DFT results

| compound | space group | functional | result |
|---|---|---|---|
| CsNaHgSe$_2$ | I$\bar{4}$m2 | RPA@r2SCAN | formation energy -0.98 eV per atom |
| Al$_3$B$_2$As$_5$ | Imm2 | PET-OMat-S (machine-learned potential) | formation energy -0.15 eV per atom |
| VNbP$_2$ | P$\bar{3}$m1 | HSE06 hybrid DFT | calculated band gap E$_g$ 0.00 eV |
| half-Heusler HfCoBi | F$\bar{4}$3m | DFT-LDA | incompressibility 150 GPa |